Simulation summary

orthorhombic W3ZrS6Te2 (space group Imm2, no. 44)
functional: HSE06+D3(BJ)
volume: 19.3 Å³ per atom

monoclinic TiAlMo12 (space group P2/m, no. 10), under 12 GPa
functional: r²SCAN
volume: 14.9 Å³ per atom